Computed values

orthorhombic tridymite (silicon(IV) oxide) (space group C222₁, orthorhombic), (110) facet, 13.2 Å thin film by DFT (PBE) -> electron affinity χ 4.93 eV; vs experiment: SiO2 (phase not stated): electron affinity 0.9 eV
Ni2PdAu (space group Pmm2) by DFT (PBE) -> largest atomic spin magnetic moment 0.700 μ_B